Simulation summary

Bi1 O7 Sm3 [Cmcm] by r²SCAN -> electron m* (∥ b) 0.67 m_e, electron effective mass along [100] 0.69 m_e, c-axis electron effective mass 0.78 m_e
Ir1 Pd1 Rh1 S4 [Imma] by r²SCAN -> bulk elastic modulus 128 GPa